Calculated properties

Q: What does HSE06 ΔSCF on r2SCAN+rVV10 geometries give for a Ga atom (bonded to 2 C, and to O of the surface) of intact adsorbed GaEt3 on InGaZnO₄ (amorphous, bare surface) (coverage = 0.86/nm2) (remark: its lab check passed, but had no case like this; one small patch, and a learned potential made the glass; partly dissociated, with a bond stretched by over 18%; at best metastable, as a reacted form is lower)?
A: The core-level Ga 2p3/2 binding-energy shift (relative to the substrate's own line) is -0.10 eV.

Task: estimate the PBEsol ΔSCF on r2SCAN+rVV10 geometries result for a surface Ga atom (bonded to 3 N, and to O of the adsorbate; 0.1 Å below the adsorbate-free surface's top heavy atom) beside reacted acetic acid (split into C2H3O2 (on Ga) and H (on N)) on clean GaN(101̄0) slab (coverage = 1.01/nm2) (remark: its lab check passed, but had no case like this; other products may be lower).
Answer: core-level Ga 2p3/2 binding-energy shift (relative to the substrate's own line) 0.80 eV